Computed values

We ran r2SCAN+D4 on KLaO2 (P63/mmc) and found that its electron effective mass is 0.98 m₀.
When Ga1 La1 Se2 (Pmn21, #31) is calculated with LAK (remark: doubtful), the electron effective mass is 0.69 m₀.